Simulation summary

FrRb2Ag3Sb2 (space group R-3m) by MS2 => electron effective mass 0.30 electron masses
KNiF2Cl2 (space group P4/mmm) by PBEsol => formation energy -1.5 eV per atom
Na2 Sn1 Sr1 Te4 (space group I-42m) by HSE12s => computed band gap 1.2 eV
Ga5N4As (space group I-4m2) by r²SCAN => lowest optical phonon at the zone centre (negative if imaginary) 77.53 cm⁻¹
V3WRu2 (space group P4/mmm) by PET-OMAD-S (machine-learned potential) => formation energy -0.2 eV per atom
Pd7Cd (space group Fm-3m), +2.4% uniaxial strain along [110], other dimensions held by GFN1-xTB (tight binding) => energy relative to the unstrained cell 4.389 meV/atom, uniaxial stress, positive in tension 3.298 GPa
W2TiSiC4 (space group P3m1) by PBEsol => volume 12 Å³ per atom
Ba1 Na4 P2 (space group R-3m), on the lattice of Na4RaP2 by HSE06 (remark: without LO-TO splitting) => highest zone-center phonon 240 cm⁻¹
Ti3MoC4 (space group R-3m) by SevenNet-0 (machine-learned potential) => lowest optical phonon at the zone centre (negative if imaginary) 65.36 cm⁻¹
CaHfO3 (space group R-3) by PBEsol (remark: without LO-TO splitting) => highest zone-center phonon 655 cm⁻¹
Ti3Mo (space group P4/nmm) by PBEsol => computed band gap 0.0 eV
cubic Sr2IrNiO6 by TPSS => largest spin moment on one atom 1.709 μB